## isolated neutral Si–Ir atom pair, lowest-energy state found, zero impact parameter, as a function of c.m. collision energy
scalar-relativistic MP2 results
remark: not checked against measurements
minimum internuclear distance at a collision energy of 1000 eV: 0.571 angstrom

## reaction TaCl<sub>3</sub>I(g) + e⁻ → TaCl<sub>3</sub>⁺(g) + I(g) + 2e⁻
ωB97M-V//ωB97X-D3(BJ) results
remark: not checked against measurements
minimum energy thermochemically required for the reaction at 0 K: 10.43 eV

## Ta(NMe2)5 adsorbed on amorphous SiO2 with 4.1 Si-CH3 per nm², coverage 0.69 per nm², intact
ωB97M-V//r2SCAN+rVV10 results
remark: not checked against measurements; one small patch, and a learned potential made the glass
E<sub>ads</sub> (negative for stable adsorption): -0.82 eV

## cubic Si [#227], intrinsic SF on (111), in-plane biaxial strain of −2% (negative = compressive), periodic array with 44 Å spacing
TASK on r2SCAN geometries results
remark: not checked against measurements; a shift away from the gap comes only from the repetition
calculated bandgap narrowing: 0.010 eV
valence band maximum relative to that of the perfect crystal: 0.062 eV
ΔE<sub>c</sub> relative to the perfect crystal (positive = higher in energy): 0.052 eV

## gas-phase reaction Hf(N(CH3)2)3Cp + C6H5OH → Hf(OC6H5)(N(CH3)2)3 + CpH, second reactant: a molecular model of a phenolic hydroxyl; surface modeled: an oxidised carbon mask, or a resist
PBE0-D3(BJ)//ωB97X-D3(BJ) results
remark: not checked against measurements
singlet TS enthalpy relative to isolated reactants (T = 298 K): 40.9 kJ mol⁻¹

## SnO2 (P42/mnm) with W on 6.25% of the Sn sites (1.7×10²¹ cm⁻³), periodic array of neutral dopants, at the undoped r2SCAN lattice, no spin-orbit coupling
LAK on r2SCAN geometries results
remark: not checked against measurements; dopant states pin the Fermi level, so the carrier count is an estimate
ε<sub>F</sub> − ε<sub>c</sub>: 0.807 eV

## loss of F⁻ from WF<sub>2</sub>Cl on gas-phase electron attachment to leave neutral WFCl
ωB97M-V//ωB97X-D3(BJ) results
remark: not checked against measurements; a ground state's spin is unsure
minimum energy thermochemically required for the reaction at 0 K: 2.03 eV

## gaseous VO(NEt2)3
PBE0-D3(BJ) results
total dipole moment: 2.75 D
HOMO level: -5.65 eV
calculated HOMO/LUMO gap, ΔE<sub>H</sub>-L: 4.71 eV
ZPE: 1105.8 kJ mol⁻¹
standard molar entropy at 298 K: 669 J/(mol K)
harmonic wavenumber of the strongest infrared band: 1091 1/cm